First-principles data

When tungsten-on-silicon-site plus silicon monovacancy pair in tungsten disilicide in I4/mmm, no. 139 is calculated with RPBE (remark: the same calculation in r2SCAN missed its lab check on diffusion in compounds; uses lower magnetic states in which it wasn't relaxed; may not be converged with the cell's size), the effective E_f of the defect in stoichiometric material at 300 °C is 4.79 eV.

We ran RPBE on an adatom of niobium on the C40 NbSi2(10-12) surface whose outermost layer is silicon (most stable bulk-truncated termination) (remark: not checked against measurements; its lowest form is Nb on Si's site plus Si adatom; uses lower magnetic states in which it wasn't relaxed; this ideal face wouldn't be stable in equilibrium) and found that its 300 °C effective formation energy referred to the bulk crystal at stoichiometry is 1.31 eV.

When the Si adatom on Ni/Si-terminated δ-Ni2Si(101) (most stable bulk-truncated termination) is calculated with PBEsol (remark: not checked against measurements), the 300 °C effective formation energy referred to the bulk crystal at stoichiometry is 0.19 eV.